Calculated properties

C_O with added H near the a-Al2O3/a-InGaZnO4 interface, 6.9 angstroms inside the InGaZnO4 (amorphous) from interface 1; HISS (remark: one site in one model; includes a wider rearrangement of the stack; an unsure charge correction; its depth differs with its charge; not checked against measurements); binding energy (positive if bound) relative to a free H atom (charge +4 before and after): 0.19 eV